When initially adsorbate-free p(2×2) buckled-dimer Si0.5Ge0.5(100), bearing 9.8 adsorbed H atoms per nm² (1.23 nm² cell) is calculated with r²SCAN+rVV10 (remark: a rebuilt layer, which a real surface needn't reach; from a provisional projection; one random arrangement of the alloy), the mean ICOHP of the intact back bonds to Ge, Si before the modification (surface Ge bonded to 1 H of the added atoms) is -4.65 eV and the mean ICOHP of the intact back bonds to Ge, Si after the modification (surface Ge bonded to 1 H of the added atoms) is -5.28 eV.